Computed values

crystal & space group & theory & average volume per atom [Å^3/atom] \\
\hline
Cs2CeIBr5 & Cm & SOGGA & 38 \\
hafnium gallium oxide Hf$_3$GaO & Cmcm, No. 63 & HSE06 hybrid DFT & 16 \\
rubidium strontium tin sulfide Rb$_2$SrSn$_2$S$_4$ & C2/m, No. 12 & PET-OMAD-S (machine-learned potential) & 29 \\
scandium indium gallium oxide ScInGa$_2$O$_6$ & Imm2, No. 44 & DFT (PBEsol) & 11 \\